DFT-PBEsol gives Au3SbBi2 in Cmcm (remark: without LO-TO splitting) a highest phonon wavenumber at q = 0 (without LO–TO splitting) of 165 cm-1.
AM05 gives the (100) facet of tetragonal Co2MgB2 in I4/mmm (d_slab = 5.1 Å) (remark: doubtful: it includes the strain energy of another functional's geometry) an E_surf of 2.97 J/m².